According to r²SCAN, Lu$_{12}$Mo$_4$Fe$_{18}$CoAl (P$\bar{3}$m1, trigonal) has a net magnetic moment of 0.0 μB per atom.

At the r2SCAN+rVV10 level, a Cr$_2$Se$_2$S(011) slab (Pbcn, orthorhombic) shows a surface energy of 1.1 J/m².